Simulation summary

a mean-field microkinetic model on r2SCAN+rVV10//rev-vdW-DF2 (worse than guessing on published processes) run on AB-type Ru-on-Ru(0001) thermal ALD (A = Ru(acac)3, B = HCOOH), doses: 10 Pa for 2 s then 100 Pa for 10 s, with 5 s purges, acac: acetylacetonate (remark: this model missed its lab check; the model has no sink for the precursor's carbon, so any that stays limits growth; self-limited growth) finished: net Ru gain per ALD cycle at a substrate temperature of 400 °C = 1.2 atoms/nm²